amorphous InGaZnO4 quenched at 270 K/ps, 24 In atoms, melt-quench model no. 6, without defects | r2SCAN (remark: not checked against measurements; a learned potential made the glass) | standard deviation over atoms of the initial-state In 1s shift: 0.29 eV | lowest initial-state In 1s binding-energy shift (relative to their mean): -0.66 eV | highest initial-state In 1s binding-energy shift (relative to their mean): 0.57 eV